We ran rev-vdW-DF2 on the band of the bend of OH bonded to Si (the 2nd highest in wavenumber of 3 such; one mode per cell) at the reacting site after the step Mo(CO)6 → Mo(CO)5* + CO on (101) surface of α-cristobalite SiO2 with 4.9 Q³ silanols/nm² (cell area 1.6 nm²) (remark: such values missed their lab check in r2SCAN+rVV10; the product may have lower forms) and found that its harmonic normal-mode frequency is 870 cm-1.
When the band of the symmetric C-H stretch of CH3 bonded to Si (3 modes per cell) at the reacting site after the step Si-H* + SiMe3Cl → Si-SiMe3* + HCl on H-terminated Si(100)-(2×1) (one H per dimer atom) (cell area 1.2 nm²) is calculated with rev-vdW-DF2 (remark: the product may have lower forms), the intensity-weighted mean harmonic frequency is 2927 cm-1.
We ran HSE06 at r2SCAN's lattice on a complex of a Ti substitutional on Si and a H interstitial defect in β-Si3N4 (charge -2, Cs symmetry, local vibrational mode: the 3rd highest of 7) and found that its harmonic wavenumber for a supercell of 84 lattice sites with single-k-point sampling is 1441 cm-1.
When a complex of an In substitutional on Hf and a N substitutional on O in m-HfO2 (charge +4, at a 3-fold site of O, C1 symmetry, local vibrational mode: the 2nd highest of 3, mainly a stretch of O-N) is calculated with HSE06 at r2SCAN's lattice (remark: its lab check passed, but had no case like this; the structure may be metastable in r2SCAN), the mode frequency (harmonic) is 1313 cm-1.